First-principles data

## bare Ru(0001), reaction HCOOH → CHO2* + H* (by C-H scission), 1.01 nm² cell
r2SCAN+rVV10 results
remark: the saddle may be that of another motion
Bader charge of the reacting Ru atom at the transition state: -0.03 e
Bader charge of the reacting C atom at the transition state: 1.05 e
Bader charge of the reacting H atom at the transition state: 0.09 e